Computed values

second transition state in the aqueous cleavage of the Si-B bond of SiH2(OH)-BH3⁻ (a cluster model of boron-doped silicon) by F⁻ with NH4⁺, 3 further explicit waters, etchant at 1 mol/L, its parts already together, direct path with no adduct; at this point: 2 H transfers
functional: B3LYP-D4/C-PCM
silicon–boron separation along the bond to the leaving group: 2.339 Å
magnitude of the imaginary wavenumber: 447 1/cm